Task: estimate the transition-state theory on rev-vdW-DF2//r2SCAN+rVV10 result for bis(ethylcyclopentadienyl)ruthenium adsorbed on a full inhibitor layer of thiophene (bound by thiophene → C4H3S* + ½ H2; 3.9 per nm²) on clean TiN(100) (1.78 nm² slab cell, gas phase at 10 Pa) (remark: not checked against measurements; with estimated vibrations).
Answer: lg θeq for molecular adsorption at 250 °C, with no reactions considered -7.5

Task: estimate the transition-state theory on rev-vdW-DF2//r2SCAN+rVV10 result for H2 adsorbed on a full inhibitor layer of methanesulfonic acid (bound by MeSO3H + OH* → CH3SO3* + H2O; 3.4 per nm²) on amorphous SiO₂ surface bearing 4.1 OH groups per nm² (1.45 nm² slab cell, gas phase at 10 Pa) (remark: r2SCAN+rVV10 missed its lab check on layers' densities and losses; one patch of a glass that a learned potential made; the slab has a lower form).
Answer: lg θeq for molecular adsorption at 250 °C, with no reactions considered -7.4

Task: estimate the transition-state theory on r2SCAN+rVV10 result for tetrakis(dimethylamido)hafnium adsorbed on a full inhibitor layer of diethyl sulfide (bound by Et2S → C2H5S* + C2H5*; 2.7 per nm²), less one molecule per cell, on clean W(110) (1.48 nm² slab cell, gas phase at 10 Pa) (remark: not checked against measurements; with estimated vibrations).
Answer: lg θeq for molecular adsorption at 250 °C, with no reactions considered -6.7

Task: estimate the transition-state theory on rev-vdW-DF2//r2SCAN+rVV10 result for (benzene)(1,3-cyclohexadiene)ruthenium adsorbed on a full inhibitor layer of acetylacetone (enol) (bound by Hacac → C5H7O2* + ½ H2; 2.5 per nm²) on clean Ru(0001) (1.57 nm² slab cell, gas phase at 10 Pa) (remark: not checked against measurements; with estimated vibrations).
Answer: lg θeq for molecular adsorption at 250 °C, with no reactions considered -7.5

Task: estimate the transition-state theory on r2SCAN+rVV10 result for Mo(C6H6)2 adsorbed on amorphous Al₂O₃ surface bearing 7.2 OH groups per nm² (1.11 nm² slab cell, gas phase at 10 Pa) (remark: not checked against measurements; a structure isn't fully relaxed; one patch of a glass that a learned potential made; the slab has a lower form).
Answer: lg θeq for molecular adsorption at 250 °C, with no reactions considered -4.6

Q: What does transition-state theory on r2SCAN+rVV10 give for MoOF4 adsorbed on β-Si3N4(0001) with 6.0 OH and 6.0 NH per nm² (1.50 nm² cell, gas at 10 Pa) (remark: not checked against measurements; includes a surface proton's move; the slab has a lower form)?
A: The lg θeq for molecular adsorption at 250 °C, with no reactions considered is -2.6.

Q: What does transition-state theory on r2SCAN+rVV10 give for bis(ethylcyclopentadienyl)ruthenium adsorbed on a full inhibitor layer of aniline (bound by aniline + OH* → C6H6N* + H2O; 4.2 per nm²), less one molecule per cell, on amorphous HfO₂ surface bearing 6.7 OH groups per nm² (1.19 nm² slab cell, gas phase at 10 Pa) (remark: not checked against measurements; one patch of a glass that a learned potential made; with estimated vibrations)?
A: The lg θeq for molecular adsorption at 250 °C, with no reactions considered is -7.6.

Task: estimate the transition-state theory on optB88-vdW//r2SCAN+rVV10 result for HfCl4 adsorbed on a full inhibitor layer of bis(dimethylamino)dimethylsilane (bound by SiMe2(NMe2)2 → SiC6H17N2* + ½ H2; 2.0 per nm²) on clean Mo(110) (1.54 nm² slab cell, gas phase at 10 Pa) (remark: not checked against measurements; it binds more strongly between the inhibitors; rates may be too high at low temperature; with estimated vibrations).
Answer: lg θeq for molecular adsorption at 250 °C, with no reactions considered -7.3